Simulation summary

formula & space group & case & theory & remark & result \\
\hline
LaYH$_6$O$_6$ & P$\bar{6}$ & neutral Li interstitial defect, supercell size: 28 atoms, reference: pure elements & DFT-PBEsol & - & E$_f$ 0.50 eV \\
ordered Sn$_{0.5}$Ge$_{0.5}$ (110) & F$\bar{4}$3m & 11.0 Å thick hydrogen-passivated film & DFT-PBE & - & surface energy γ relative to the bulk crystal and gas-phase H$_2$ 0.395 J/m2 \\
stannite Cu2CdGeSe4 & I-42m & neutral Ge-on-Cu antisite, 32-atom cell, from the pure elements & r2SCAN+D3(BJ) & doubtful: it includes the strain energy of another functional's geometry & E$_f$ 2.15 eV \\
VSe2 & P-3m1 & Cl substituting for Se, under +1.5% of biaxial strain in the (0001) plane, 1 in 16 & DFT-r2SCAN & doubtful & net μ$_{spin}$ per cell 0.883 Bohr magnetons \\
MoSe2 & - & Nb substituting for Mo in a sheet, 8.33% Nb & DFT-PBEsol & doubtful: the k-mesh, or the interpolation on it, may be too coarse & electron work function 5.46 eV \\
Ge$_2$BiSbTe$_5$ (010) & Cm & thickness t = 12.1 Å & HSEsol & - & E$_{vac}$ − E$_{CBM}$ 4.01 eV \\
CsRbSnBr6 & F-43m & (110) surface, 15.7 Å film & PBE+D3(BJ) & doubtful: it includes the strain energy of another functional's geometry & surface formation energy 0.21 J/m2 \\
ordered SnS$_{1.5}$Te$_{0.5}$ & P3m1 & Sb substitutional on Te, 1 out of 4 & DFT-PBEsol & doubtful: it includes the strain energy of another functional's geometry & energy of substitution 0.43 eV \\